Calculated properties

With RPBE, we obtain for Ge diffusion along the coincidence interface of Rh(111) with O-terminated α-quartz SiO2(0001) (matched at 13:4 surface cells, rotated by 13.9°, SiO2 strained by -1.5% and -1.5%) (remark: the same calculation in r2SCAN missed its lab check; an idealized interface) a migration barrier of the pair of substitutional Ge and a vacancy on Rh sites (along [-101]) of 2.02 eV and a migration barrier of the pair of substitutional Ge and a vacancy on Rh sites (along [1-21]) of 2.02 eV.